formula	symmetry	case	functional	remark	work function [eV]
ordered W₁.₅Mo₀.₅Cr	P4/mmm	(110) face, 8.6 Å film	PBEsol	-	4.87
NbNiGe	Pnma	(010) surface, 5.6 Å film	r2SCAN	-	4.65
intermetallic CoNi₃	Imm2	(100) face, 4.9 Å film	PBEsol	-	4.56
intermetallic MgTaRuIr	F4̄3m	(110) face, 11.0 Å film	HISS	-	4.42
Ag4CuAl3	P2/m	(110) surface, 7.4 Å film	PBEsol	-	4.56
intermetallic Pd₅AuAl₆	P2/m	(001) face, 19.5 Å film	PBEsol	-	4.80
niobium rhenium selenide Nb₃ReSe₈	Cm	nanosheet, 2 layers	r2SCAN	-	5.37
lanthanum indium germanide La₃In₂Ge	-	(101̄0) thin film, about 9 Å thick (on the ordered crystal's own axes), with Ga for the outermost In	r2SCAN	-	2.77
yttrium palladium arsenide Y₂PdAs₂	P6₃mc	(101̄0) face, 7.4 Å film	r2SCAN+D3(BJ)	-	3.60
intermetallic Au₂AgZn	-	(110) thin film, about 10 Å thick, with Cd for the outermost Ag	PBEsol	-	4.55
intermetallic NbCu₂	I4/mmm	(100) face, 5.4 Å film	PBEsol	-	4.44
YCo₂BGe	I4mm	(100) face, 5.6 Å film	PBEsol	-	4.15
barium palladium silicide BaPdSi₃	I4mm	(100) face, 6.6 Å film	AM05	-	3.22
intermetallic RhPtCu₂	R3m	(112̄0) face, 4.0 Å film	HSE12	doubtful	4.56
cobalt nitride Co₂N	Pnnm	(100) face, 6.3 Å film	HSE06	-	4.61
TiAl8	I4/mmm	(110) surface, 12.2 Å film	r2SCAN	-	4.17
Ba8ZnGa2	C2/m	(010) surface, 8.6 Å film	r2SCAN	-	2.40
hafnium zirconium nitride Hf₆Zr₂N	Fm3̄m	(111) face, 5.1 Å film	optB88-vdW	-	4.63
intermetallic IrAl₂	Cmcm	(001) face, 23.1 Å film	BEEF-vdW	-	4.40
iridium tin selenide IrSnSe	P2₁/c	(110) face, 8.6 Å film	N12-SX	-	5.07
RaCrS2	P4/nmm	(100) surface, 9.2 Å film	optPBE-vdW	-	3.33
VMoNbS6	Cm	sheet, 2 layers	r2SCAN+D3(BJ)	doubtful	5.97
intermetallic VW	Imma	(001) face, 13.0 Å film	PBEsol	-	4.90
magnesium rhodium selenide MgRh₄Se₈	F4̄3m	(001) face, 5.2 Å film	r2SCAN+SOC	-	5.08
zirconium zinc oxide Zr₃Zn₂O	P4₁32	(001) face, 3.6 Å film	LDA	-	3.65
intermetallic WFePt₂	P4/mmm	(110) face, 5.8 Å film	HSE06	-	4.74
intermetallic PdAuIn₂	Fm3̄m	(110) face, 11.7 Å film	HSE06	doubtful	4.38
vanadium sulfide V₂S₃	R3̄c	(101̄1) face, 9.3 Å film	TM	-	5.20
yttrium titanium fluoride YTiF₆	Fm3̄m	(001) face, 12.4 Å film	r2SCAN	doubtful: the run may have ended in a false, metastable or unconverged electronic or spin state	4.19
HfTi4N5	I4/mmm	(110) surface, 4.3 Å film	r2SCAN	-	2.58
YPt2Ge	Pnma	(001) surface, 8.3 Å film	HSE06	-	3.71
intermetallic Pd₂AuBi	-	(110) thin film, about 9 Å thick, with Pt for the outermost Au	LDA	-	4.89